Simulation summary

K2NaIrH6 [Fm-3m], Ti substituting for Ir, 1 in 4 by DFT (LDA) => net spin moment of the cell 1 μB, largest spin moment on one atom 0.695 μB
Al2 B5 N7 [Cm, monoclinic], neutral B-site vacancy (site 2 of 3), 42-atom supercell by optB88-vdW => net spin moment of the cell 0.999 μB, largest spin moment on one atom 0.473 μB
ringwoodite (Mg2SiO4), substitutional Sc on the Mg site, 1 in every 8 substituted by r²SCAN+rVV10 => net spin moment of the cell 1 μB, largest spin moment on one atom 0.464 μB
KPF6 [R-3], O substituting for F, 16.7% O by DFT (r2SCAN) => net spin moment of the cell 1 μB, largest spin moment on one atom 0.747 μB